According to PBEsol, quasi-harmonic to first order, NbOsSn in F-43m has a PBEsol coefficient of linear thermal expansion (CLTE) at 300 K, averaged over the three axes of 6.9 ×10⁻⁶ K⁻¹, an average linear thermal expansion coefficient from 300 to 1000 K calculated with PBEsol of 7.3 ×10⁻⁶ K⁻¹ and a Grüneisen γ (PBEsol, 300 K) of 1.82.

According to PBEsol, quasi-harmonic to first order, LaNaO₂ in Fd3̄m has a PBEsol coefficient of linear thermal expansion (CLTE) at 300 K, averaged over the three axes of 21.2 ×10⁻⁶ K⁻¹, a Grüneisen γ (PBEsol, 300 K) of 1.94 and an isochoric thermal pressure coefficient at 300 K calculated with the PBEsol functional of 4.38 MPa/K.

According to PBEsol, quasi-harmonic to first order, Ga₃LiPd₂ in P3̄m1 has a PBEsol coefficient of linear thermal expansion (CLTE) at 300 K, averaged over the three axes of 18.7 ×10⁻⁶ K⁻¹, a Grüneisen γ (PBEsol, 300 K) of 2.30 and an isochoric thermal pressure coefficient at 300 K calculated with the PBEsol functional of 6.29 MPa/K.

At the PBEsol, quasi-harmonic to first order level, NbWB2 in Amm2 shows a PBEsol coefficient of linear thermal expansion (CLTE) at 300 K, averaged over the three axes of 5.2 ×10⁻⁶ K⁻¹, an average linear thermal expansion coefficient from 300 to 1000 K calculated with PBEsol of 6.4 ×10⁻⁶ K⁻¹ and a Grüneisen γ (PBEsol, 300 K) of 1.68.

According to PBEsol, quasi-harmonic to first order, DyN₂Ta in P6₃/mmc has a PBEsol coefficient of linear thermal expansion (CLTE) at 300 K, averaged over the three axes of 5.2 ×10⁻⁶ K⁻¹, an average linear thermal expansion coefficient from 300 to 1000 K calculated with PBEsol of 6.3 ×10⁻⁶ K⁻¹ and a Grüneisen γ (PBEsol, 300 K) of 1.54.

According to PBEsol, quasi-harmonic to first order, Al₄GaGeSb₄ in I4̄ has a PBEsol coefficient of linear thermal expansion (CLTE) at 300 K, averaged over the three axes of 4.1 ×10⁻⁶ K⁻¹, an average linear thermal expansion coefficient from 300 to 1000 K calculated with PBEsol of 4.8 ×10⁻⁶ K⁻¹, a Grüneisen γ (PBEsol, 300 K) of 0.47 and an isochoric thermal pressure coefficient at 300 K calculated with the PBEsol functional of 0.65 MPa/K.

At the PBEsol, quasi-harmonic to first order level, MoP₂ in P6̄m2 shows a PBEsol coefficient of linear thermal expansion (CLTE) at 300 K, averaged over the three axes of 4.4 ×10⁻⁶ K⁻¹, an average linear thermal expansion coefficient from 300 to 1000 K calculated with PBEsol of 5.1 ×10⁻⁶ K⁻¹, a Grüneisen γ (PBEsol, 300 K) of 0.86 and an isochoric thermal pressure coefficient at 300 K calculated with the PBEsol functional of 1.83 MPa/K.

At the PBEsol, quasi-harmonic to first order level, AlB₂ in P6/mmm shows a PBEsol coefficient of linear thermal expansion (CLTE) at 300 K, averaged over the three axes of 9.7 ×10⁻⁶ K⁻¹, an average linear thermal expansion coefficient from 300 to 1000 K calculated with PBEsol of 12.3 ×10⁻⁶ K⁻¹ and a Grüneisen γ (PBEsol, 300 K) of 1.64.

At the PBEsol, quasi-harmonic to first order level, La4Si3 in I-43d shows a PBEsol coefficient of linear thermal expansion (CLTE) at 300 K, averaged over the three axes of 9.6 ×10⁻⁶ K⁻¹, an average linear thermal expansion coefficient from 300 to 1000 K calculated with PBEsol of 9.6 ×10⁻⁶ K⁻¹, a Grüneisen γ (PBEsol, 300 K) of 1.05 and an isochoric thermal pressure coefficient at 300 K calculated with the PBEsol functional of 1.54 MPa/K.

According to PBEsol, quasi-harmonic to first order, HfNb4SnC4 in R-3m has a PBEsol coefficient of linear thermal expansion (CLTE) at 300 K, averaged over the three axes of 5.7 ×10⁻⁶ K⁻¹, an average linear thermal expansion coefficient from 300 to 1000 K calculated with PBEsol of 6.6 ×10⁻⁶ K⁻¹ and a Grüneisen γ (PBEsol, 300 K) of 1.52.

According to PBEsol, quasi-harmonic to first order, DyTl₃ in Pm3̄m has a PBEsol coefficient of linear thermal expansion (CLTE) at 300 K, averaged over the three axes of 20.5 ×10⁻⁶ K⁻¹ and a Grüneisen γ (PBEsol, 300 K) of 2.15.

According to PBEsol, quasi-harmonic to first order, NbBeB in I41md has a PBEsol coefficient of linear thermal expansion (CLTE) at 300 K, averaged over the three axes of 5.4 ×10⁻⁶ K⁻¹, an average linear thermal expansion coefficient from 300 to 1000 K calculated with PBEsol of 7.1 ×10⁻⁶ K⁻¹ and a Grüneisen γ (PBEsol, 300 K) of 1.40.

According to PBEsol, quasi-harmonic to first order, DyIrSi2 in Cmcm has a PBEsol coefficient of linear thermal expansion (CLTE) at 300 K, averaged over the three axes of 7.7 ×10⁻⁶ K⁻¹, an average linear thermal expansion coefficient from 300 to 1000 K calculated with PBEsol of 8.3 ×10⁻⁶ K⁻¹, a Grüneisen γ (PBEsol, 300 K) of 1.49 and an isochoric thermal pressure coefficient at 300 K calculated with the PBEsol functional of 3.23 MPa/K.

According to PBEsol, quasi-harmonic to first order, KO₆W₂ in P4/mmm has a PBEsol coefficient of linear thermal expansion (CLTE) at 300 K, averaged over the three axes of 3.9 ×10⁻⁶ K⁻¹, an average linear thermal expansion coefficient from 300 to 1000 K calculated with PBEsol of 5.1 ×10⁻⁶ K⁻¹, a Grüneisen γ (PBEsol, 300 K) of 1.08 and an isochoric thermal pressure coefficient at 300 K calculated with the PBEsol functional of 2.69 MPa/K.

At the PBEsol, quasi-harmonic to first order level, Ni4BeB4 in C2/m shows a PBEsol coefficient of linear thermal expansion (CLTE) at 300 K, averaged over the three axes of 9.2 ×10⁻⁶ K⁻¹, an average linear thermal expansion coefficient from 300 to 1000 K calculated with PBEsol of 11.2 ×10⁻⁶ K⁻¹, a Grüneisen γ (PBEsol, 300 K) of 1.75 and an isochoric thermal pressure coefficient at 300 K calculated with the PBEsol functional of 6.92 MPa/K.

At the PBEsol, quasi-harmonic to first order level, LiPRh₂ in Fm3̄m shows a PBEsol coefficient of linear thermal expansion (CLTE) at 300 K, averaged over the three axes of 12.0 ×10⁻⁶ K⁻¹, an average linear thermal expansion coefficient from 300 to 1000 K calculated with PBEsol of 13.2 ×10⁻⁶ K⁻¹, a Grüneisen γ (PBEsol, 300 K) of 2.43 and an isochoric thermal pressure coefficient at 300 K calculated with the PBEsol functional of 7.56 MPa/K.